Task: estimate the rev-vdW-DF2 result for the band of the Si-O stretch of OH bonded to Hf and Si (one mode per cell) at the reacting site after the step O-HfBr3* + H2S → O-HfBr2(SH)* + HBr (earlier: HfBr4 binds at O-H and loses Br as HBr) on (101)-oriented alpha-cristobalite SiO<sub>2</sub> with 4.9 Q3 Si-OH surface sites per nm² (1.6 nm² supercell) (remark: such values missed their lab check in r2SCAN+rVV10; the product may have lower forms).
Answer: harm. freq. 790 cm-1

Task: estimate the r2SCAN on r2SCAN+rVV10 geometries result for an N atom (bonded to 2 C and Si; one of 2 alike) of intact adsorbed SiH2(NMe2)2 on Ir(111), with a quarter layer of O in fcc hollows (2×2) (coverage 0.98 per nm²) (remark: at best metastable, as a reacted form is lower).
Answer: Bader charge on N in the ground state -1.56 e, net Bader charge of the core-ionized nitrogen atom, core-hole charge included -1.33 e and increase in the adsorbate's Bader electron population with the core hole (an overestimate of the charge transfer) 0.44

Task: estimate the DFT (r2SCAN) result for an O atom (bonded to 4 In at 2.22 to 2.32 Å) in In<sub>2</sub>O<sub>3</sub> (amorphous) (non-defective cell, melt-quench realization 5) (remark: such values missed their lab check; a learned potential made the glass; the sign means little, as η is near 1).
Answer: C_Q (e²qQ/h) of ¹⁷O 2.15 MHz and quadrupolar asymmetry parameter η<sub>Q</sub> 0.90

Task: estimate the r2SCAN on r2SCAN+rVV10 geometries result for a surface Ru atom (bonded to O and 9 Ru, and to 2 C and Co of the adsorbate; 1.0 Å below the adsorbate-free surface's top heavy atom) beside reacted dicobalt hexacarbonyl tert-butylacetylene (split into C12H9Co2O6 (on O and Ru) and H (on Ru)) on (2×2)-O/Ru(0001) (0.25 ML, hcp hollow) (surface coverage 0.57 nm⁻²) (remark: other products may be lower).
Answer: Bader charge on Ru in the ground state 0.37 e and net Bader charge of the core-ionized ruthenium atom, core-hole charge included 0.04 e

Task: estimate the DD-r2SCAN result for a Ta–Ca defect pair (Ta<sub>Hf</sub>–Ca<sub>Hf</sub>) in monoclinic HfO<sub>2</sub> (lowest-energy configuration for each charge state) (remark: not checked against measurements).
Answer: E(-/2-) - E<sub>VBM</sub> 5.47 eV, pressure coefficient of ε(-1/-2) − E<sub>V</sub> 24 meV/GPa and pressure derivative of the (-1/-2) level depth below the conduction-band minimum -16 meV/GPa

Task: estimate the HSE06 ΔSCF on r2SCAN geometries result for an O atom (neighbours Ga at 1.92 Å (which has 4 O), Ga at 1.92 Å (4 O), Zn at 2.04 Å (5 O), Zn at 2.08 Å (4 O)) in amorphous gallium-zinc oxide (1:1 Ga:Zn) (non-defective cell, melt-quench realization 3) (remark: not checked against measurements; a learned potential made the glass).
Answer: O 1s core-level binding energy shift relative to the O average in the defect-free film 0.40 eV

Q: What does PBEsol on HSE06 geometries give for the Pt interstitial (Pt<sub>i</sub>) in alpha-Al<sub>2</sub>O<sub>3</sub> (charge +1, spin 1/2, about C1 symmetry, nucleus: O with 4 Al at 1.91 to 2.03 Å and 1 Pt at 2.31 Å, 2.31 Å from the atom with the most spin)?
A: The ¹⁷O isotropic hyperfine coupling constant is -57.8 MHz, the anisotropic ¹⁷O hyperfine coupling constant b (A∥ = a + 2b) is -14.4 MHz, the ¹⁷O quadrupole coupling constant is 1.57 MHz and the local spin population from Voronoi analysis is 0.091 electrons.

Task: estimate the DFT (r2SCAN) result for Re replacing Al (Re<sub>Al</sub>) in 2H-AlN (charge +4, atom: N with 1 Re at 1.83 Å and 3 Al at 2.07 to 2.08 Å, 1.8 Å from the defect).
Answer: ground-state Bader charge of N -1.67 e and Δq<sub>Bader</sub>(N) relative to the pristine bulk 0.73 e

Q: What does B3LYP-D4/C-PCM give for the intermediate in the aqueous cleavage of the Ge-Si bond of GeH(SiH3)2-SiH3 (a cluster model of SiGe) by OH⁻ with N(CH3)4⁺ (3 further explicit waters, etchant at 1 mol/L, its parts already together, direct path with no adduct; at this point: with the bond broken and a new group on the center)?
A: The r(Ge–Si_leaving) is 4.211 Å, the new-bond length d(Ge–O) is 1.843 Å and the entering group–reaction centre–leaving group bond angle is 48 deg.

Q: What does r2SCAN with half a core hole give for an O atom (neighbours Ga at 1.87 Å (which has 4 O), In at 2.08 Å (5 O), In at 2.11 Å (5 O)) in amorphous indium-gallium oxide (1:2 In:Ga) (non-defective cell, melt-quench realization 8, spectrum broadened by 1 eV, photon energies calibrated using the experimental ZnO peak) (remark: such values missed their lab check; a learned potential made the glass)?
A: The O K-edge XANES peak energy (peak 5 of 5) is 543.5 eV.

Task: estimate the HSE06-D3(BJ)//r2SCAN+rVV10 result for the etch step *Zr + *OH + HF(g) + HF(g) → *Zr-F + HF(g) + H2O(g) (HF turning OH into H2O, with a second HF as the proton's relay) on hydroxylated monoclinic ZrO2(-111), with 2.3 terminal OH, 2.3 bridging OH and 2.3 H2O per nm² (1.33 nm² cell) (remark: not checked against measurements).
Answer: ΔE<sub>ads</sub> of the co-adsorbed reactant pair (negative if favorable) -1.19 eV and net energy change from isolated reactants to isolated products -0.47 eV

Task: estimate the DFT (r2SCAN) result for InAs in F-43m, cubic (under [211] uniaxial tensile stress).
Answer: elastic modulus E in the small-strain limit 78 GPa

Task: estimate the r2SCAN on HSE06 geometries result for Cr replacing Hf (Cr<sub>Hf</sub>) in ordered Hf<sub>0.5</sub>Zr<sub>0.5</sub>O<sub>2</sub> in Pc, monoclinic (polar orthorhombic phase, Hf and Zr in alternate (001) planes, charge 0, spin 1, about C1 symmetry, nucleus: O with 1 Cr at 1.96 Å, 1 Hf at 2.03 Å and 1 Zr at 2.15 Å, 1.96 Å from the atom with the most spin) (remark: in a test radical the isotropic part was over 25% off the all-electron value).
Answer: ¹⁷O isotropic hyperfine coupling constant -0.52 MHz and anisotropic ¹⁷O hyperfine coupling constant b (A∥ = a + 2b) 1.85 MHz

Q: What does DFT (r2SCAN) give for a Zn atom (bonded to 4 O; 3.51 Å from the defect) at interstitial H (charge -1; as H on metal; nearest metals Ga at 1.6 Å, Ga at 2.3 Å, Ga at 2.6 Å, Ga at 3.0 Å and Ga at 3.2 Å) in amorphous Ga-Zn oxide (Ga:Zn = 5:1) (remark: such values missed their lab check; a learned potential made the glass; usually not the lowest form at this charge)?
A: The electric quadrupole interaction constant C_Q(⁶⁷Zn) is -5.2 MHz and the quadrupolar asymmetry parameter η<sub>Q</sub> is 0.88.

Q: What does hybrid DFT (HSE06) give for the Au interstitial (Au<sub>i</sub>) in zincblende GaAs (lowest-energy configuration for each charge state)?
A: The relaxation volume for q = +1, E<sub>F</sub> at the VBM is 22.8 Å^3, the trace of the relaxation volume tensor for q = +1, E<sub>F</sub> at the CBM is 41.5 Å^3, the change in formation energy per unit tensile biaxial strain in the (001) plane for charge state +1 with the Fermi level at the valence band maximum is -118 meV/%, the strain derivative of the defect formation energy for uniaxial stress along [110] (tensile strain positive), charge state +1, E<sub>F</sub> at the VBM, minimum over defect orientations is -65 meV/% and the strain coefficient of the formation energy (tension positive) for uniaxial loading along [110] with free lateral relaxation, most positive over orientations, charge +1, Fermi level at E<sub>V</sub> is -50 meV/%.

Q: What does HSE06 on r2SCAN+rVV10 geometries give for the 180° domain wall on (11-20) in R3c LiNbO3 (the Y wall, at +3% biaxial strain across the polar axis) (remark: not checked against measurements)?
A: The domain wall energy density is 160.5 mJ/m² and the energy barrier for domain-wall motion by one step, per unit area is 35.2 mJ/m².

Task: estimate the DFT (r2SCAN) result for V_O + N near the interface of a-SiO<sub>2</sub> on a-InGaZnO<sub>4</sub> (model 2) (z = 2.3 Å into amorphous InGaZnO<sub>4</sub>, with z = 0 at interface 1) (remark: one site in one model; a metastable level in HSE06; the glass itself may hold the carrier; the defect moves or rebonds away from this site; a nearby site is lower; a lower state of another sort isn't counted; includes a wider rearrangement of the stack; an unsure charge correction; the same calculation in HSE06 missed its lab check).
Answer: thermodynamic charge-state transition energy (+5/+4) measured from the valence band top of amorphous InGaZnO<sub>4</sub> 1.46 eV

Task: estimate the r2SCAN+rVV10 result for pyridine adsorbed on β-Si3N4(10-10) with 4.5 NH2 and 4.5 NH per nm² (coverage 0.76 × 10¹⁴ cm⁻², molecular state).
Answer: adsorbate net charge from Bader analysis 0.00 e and VL shift upon adsorption 0.10 eV

Q: What does HSE06 (partly with r2SCAN force constants) + T-matrix and Boltzmann transport give for interstitial W in BN in F-43m (neutral, 1e20 defects/cm³) (remark: the same calculation in r2SCAN missed its lab check; from a small supercell, whose images affect the defect strongly)?
A: The phononic thermal conductivity k<sub>ph</sub> at 200 K is 203 W/(m·K), the phononic thermal conductivity k<sub>ph</sub> at 400 K is 152 W/(m·K) and the phononic thermal conductivity k<sub>ph</sub> at 600 K is 149 W/(m·K).

Task: estimate the LAK ΔSCF on r2SCAN geometries result for an O atom (of a hydroxyl; neighbours Zn at 2.06 Å (which has 4 O), Zn at 2.31 Å (5 O), In at 2.42 Å (6 O); H at 0.971 Å; 0.97 Å from the defect) at an O vacancy holding two H (charge +2; as one H on metal and a hydroxyl; the missing O was bonded to 4 Zn; nearest metals Zn at 1.9 Å, Zn at 1.9 Å, Zn at 2.0 Å, Zn at 2.0 Å and Ga at 3.6 Å) in amorphous In-Ga-Zn oxide (In:Ga:Zn = 5:1:6) (remark: a learned potential made the glass; without the cell's charged background, about 0.2 eV higher per unit of positive charge).
Answer: O 1s core-level binding energy shift relative to the O average in the defect-free film 1.64 eV

Task: estimate the rev-vdW-DF2 result for the reaction HCHO* → HCO* + H* on Mo(110) with 1.1 toluene per nm² preadsorbed (1.75 nm² surface supercell) (remark: this method missed its lab check on clean surfaces' barriers; the clean surface's cell may differ in width).
Answer: change in transition-state energy from the clean surface, with both energies relative to the gas -0.03 eV

Q: What does HSE06 on r2SCAN+rVV10 geometries give for Ga:ZrO<sub>2</sub> in the antipolar Pbca phase, 6.25 cation% Ga, with compensating V_O on 1.56% of O sites (on a (111) polar-phase template at -3% epitaxial strain, in its own energetically favored orientation, one Zr<sub>30</sub>Ga<sub>2</sub>O<sub>63</sub> quasirandom configuration) (remark: not checked against measurements)?
A: The calculated band-gap energy (counting any defect levels) is 4.94 eV.

Task: estimate the optB88-vdW//rev-vdW-DF2 result for I loss from AlI<sub>3</sub>* to give AlI<sub>2</sub>* and I* on the Al-terminated (110) facet of Al<sub>3</sub>Ti already carrying 8.6 Br adatoms per nm² (1.4 nm² surface supercell) (remark: the same calculation in rev-vdW-DF2 missed its lab check on clean surfaces' barriers; the layer has a lower arrangement that the search missed; the surface itself rearranges; counts from the reactant's rearranged layer; the top may be too high, as its layer is in a higher form than the reactant's; may include a further rebuilding of the surface; it binds differently on the clean surface).
Answer: change in transition-state energy from the clean surface, with both energies relative to the gas 3.10 eV

Q: What does ωB97X-D3(BJ) give for Sn(N(CH<sub>3</sub>)<sub>2</sub>)4(g) + CH<sub>3</sub>(g) → Sn(CH<sub>3</sub>NCH<sub>2</sub>)(N(CH<sub>3</sub>)<sub>2</sub>)3(g) + CH<sub>4</sub>(g)?
A: The q<sub>Hirshfeld</sub>(Sn) in product 1 is 0.67 e, the C–H internuclear separation for the new bond in the second-listed product is 1.10 Å, the BO_Mayer(C–H) of the new bond in product 2 is 1.00 and the Hirshfeld atomic charge of C in the second reaction product is -0.17 e.